{"compound": "Hf2Ge3SiN8", "space_group": "Pm", "method": "AM05", "heat of formation [eV per atom]": -0.74}
{"compound": "NaYS2", "space_group": "R-3m", "method": "PBE", "remark": "doubtful: it includes the strain energy of another functional's geometry", "heat of formation [eV per atom]": -1.89}